Simulation summary

Calculations on SiO<sub>2</sub> in No. 169 with r²SCAN yield a volumetric mass density of 2.22 g cm⁻³ and an E<sub>compound</sub> − E<sub>competing</sub> phases of 7 meV per atom. Experiment gives SiO2 (amorphous, fused quartz) a density of 2.2 g/cm³ (298 K).
With rev-vdW-DF2, we obtain for SrZnOS in No. 160 a V/N of 19.4 Å³/atom.
Calculations on MgAlON in No. 160 (temperature: 300, grain: 20) with Boltzmann equation in PET-MAD, on a structure that the potential relaxed and DFT didn't yield an average lattice thermal conductivity at room temperature from the Boltzmann transport equation with a machine-learned potential of 120.39 W/mK, a maximum directional lattice thermal conductivity κ<sub>lat</sub> at room temperature (BTE with MLIP force constants) of 135.55 W/mK, a smallest eigenvalue of κ<sub>lat</sub> (ML potential, phonon BTE, T = 300 K) of 90.07 W/mK, a max-to-min anisotropy ratio of the phonon thermal conductivity at room temperature from BTE calculations with a machine-learned force field of 1.50, an average lattice thermal conductivity without isotope scattering at room temperature from the Boltzmann transport equation with a machine-learned interatomic potential of 131.58 W/mK and a mean relative phonon linewidth at room temperature (BTE, machine-learning potential) of 0.27 %.
Calculations on La<sub>3</sub>AlTiS<sub>7</sub> in No. 173 with HSE yield a calculated E<sub>gap</sub> of 1.25 eV.
Calculations on Rb2Ge2O3 in R-3m with TASK yield a calculated TASK lowest direct band gap minus fundamental band gap of 0.00 eV.
Calculations on La<sub>3</sub>Ni<sub>2</sub>O<sub>7</sub> in No. 11 with r2SCAN+U yield a volumetric mass density of 7.06 g cm⁻³.
Calculations on LiYMgWN<sub>4</sub> in No. 14 with r²SCAN (remark: without LO-TO splitting) yield a highest Γ-point phonon frequency of 902 cm⁻¹.
With r²SCAN, we obtain for ZrIBr in R3m a volumetric mass density of 5.63 g cm⁻³, an E<sub>compound</sub> − E<sub>competing</sub> phases of 43 meV per atom and a cohesive energy per atom of 3.99 eV/atom.